First-principles data

compound  space group  case  method  calculated band gap [eV]
IrPtTe6  R-3  -  HSE06 hybrid DFT  0.00
TaAu4  I4/mmm  -  SCAN+rVV10  0.00
MoCoNi2 (100)  I4/mmm  7.0 Å film  HSE06 hybrid DFT  0.00
MoPt2Cu (110)  P4/mmm  3.9 Å film  HSE06 hybrid DFT  0.00
La2AlSi  Amm2  (010) surface, 6.7 Å film  HISS+SOC  0.00
NbRhAu  I4mm  -  DFT-LDA  0.00
Ta2Rh2In (001)  I4/mmm  8.4 Å film  HISS  0.00
Ta2Mo  P4/mmm  -  r2SCAN meta-GGA  0.00
SrCa2In2Ge  Cmcm  (010) surface, 11.7 Å film  HSE06 hybrid DFT  0.00
Sr3Ca3Ga4P8  C2  -  SCAN+rVV10  1.32
AcOCl (100)  P4/nmm  8.4 Å film  DFT (PBEsol)  3.88
Y2Ni2Cu3 (100)  C2/m  4.4 Å film  HSE06 hybrid DFT  0.00
CaMgSbI  R-3m  two-dimensional crystal, 2 layers  HSE06+D3  2.08
HfTiS4 (001)  P21  12.2 Å film  GW (G0W0 from r2SCAN)  1.72
SrAg5Se4 (100)  Immm  6.3 Å film  DFT (PBEsol)  0.00
Sc2CrH6 (111)  Fm-3m  11.2 Å film  HSE06 hybrid DFT  1.60